Calculated properties

a-InGaZnO4 obtained at a quenching rate of 3 K ps⁻¹, mean spectrum of 8 random O atoms, quenched structure 3, no defects, broadening of 1 eV, energy axis shifted so the ZnO peak matches experiment by LAK with a full core hole on r2SCAN geometries (remark: not checked against measurements; a learned potential made the glass) → peak cross-section of the O K-edge absorption (the only peak) 0.99 Mb